{"compound": "CoAgAl2", "space_group": "P-3m1", "method": "PET-OMat-S (machine-learned potential)", "lowest optical phonon at the zone centre (negative if imaginary) [cm⁻¹]": 75.02}
{"compound": "TiV2MoO6", "space_group": "R3", "system": "Sc substituting for Ti, 1 in 4", "method": "N12", "remark": "doubtful: the moment doesn't fit the electron count, so bands are partly filled on this k-mesh", "net spin moment of the cell [μB]": 7.539, "largest spin moment on one atom [μB]": 1.530}
{"compound": "SmCoGe", "system": "(100) thin film, thickness ≈ 11 Å, Si substituted for the outermost Ge", "method": "DFT (PBEsol)", "remark": "doubtful", "density of states within about 0.2 eV of the Fermi level [states/eV per atom]": 3.343, "spin polarisation near the Fermi level [%]": 85.80, "largest spin moment on one atom [μB]": 5.586}
{"compound": "Mg2Ge2PAs3", "space_group": "C2", "system": "In substituting for Ge, 1 in 8", "method": "hybrid DFT (HSE06)", "remark": "doubtful: it includes the strain energy of another functional's geometry", "substitution energy [eV]": 0.74}
{"compound": "Ta3Mo2", "space_group": "P4/mmm, no. 123", "system": "neutral Mo vacancy (site 1 of 2), Ta-rich case, periodic cell with 40 atoms", "method": "DFT (r2SCAN)", "formation energy [eV]": 3.00}
{"compound": "antifluorite Mg2Ge", "space_group": "Fm-3m", "system": "(111) surface, 11.0 Å film", "method": "DFT (r2SCAN)", "electron affinity [eV]": 2.53}
{"compound": "Mg2LaPt2", "space_group": "I4/mmm", "system": "(100) surface, 8.1 Å film", "method": "DFT (r2SCAN)", "work function [eV]": 3.47}
{"compound": "La2Ir2Ga3", "space_group": "C2/m, no. 12", "method": "DFT (PBEsol)", "density of states within about 0.4 eV of the Fermi level [states/eV per atom]": 0.566, "shear modulus (Hill average) [GPa]": 39.35, "Young's modulus (Hill average) [GPa]": 105.4, "highest zone-centre vibration of the computed cell [cm⁻¹]": 229.8, "Poisson's ratio (Hill average)": 0.340, "longitudinal speed of sound in a polycrystal [km/s]": 3.960}
{"compound": "YbAu2", "space_group": "I4/mmm, no. 139", "system": "(110) facet, 5.2 Å thick", "method": "r2SCAN+D4", "remark": "doubtful: it includes the strain energy of another functional's geometry", "surface energy [J/m2]": 0.87}
{"compound": "Ta7W5", "space_group": "Cmmm, no. 65", "method": "hybrid DFT (HSE06)", "density of states within about 0.4 eV of the Fermi level [states/eV per atom]": 0.677}
{"compound": "Fe2Co3Pd3", "space_group": "P3m1, no. 156", "system": "(11-20) facet, 4.0 Å thick", "method": "HISS", "remark": "doubtful: it includes the strain energy of another functional's geometry", "surface energy [J/m2]": 1.69}
{"compound": "thallous triiodide", "space_group": "Pnma, no. 62", "method": "DFT (r2SCAN)", "volume [Å³/atom]": 41.8}
{"compound": "Ba2Pd4AuSn3", "space_group": "P-4m2, no. 115", "system": "neutral Au vacancy, 40 atoms per supercell", "method": "HISS", "density of states within about 0.4 eV of the Fermi level [states/eV per atom]": 0.436}
{"compound": "Cd4HgSe5", "space_group": "I-4m2", "system": "(100) surface, 8.6 Å film", "method": "DFT (r2SCAN)", "surface energy [J/m2]": 0.32}
{"compound": "InNiGe", "space_group": "F-43m, no. 216", "system": "(110) facet, 10.4 Å thick", "method": "PET-OMat-S (machine-learned potential)", "surface energy [J/m2]": 0.84}
{"compound": "FeIr2Rh", "space_group": "Pmm2, no. 25", "method": "DFT (PBEsol)", "remark": "not the ground state", "lattice constant a [Å]": 2.675, "lattice constant b [Å]": 3.737, "lattice constant c [Å]": 5.301, "density [g/cm³]": 17.02, "mean distance to the nearest neighbour [Å]": 2.618, "shortest distance between two atoms [Å]": 2.597}